First-principles data

- Ag at the Σ11 (332)[1-10] STGB in fcc Cu, solute in place of Cu, solute density per area 0.83 nm⁻²: DFT-r2SCAN min. Ag-Cu interatomic distance, d_min 2.58 angstrom, net atomic charge of the Ag solute from Bader analysis -0.12 e, expansion normal to the boundary relative to the clean boundary 0.03 angstrom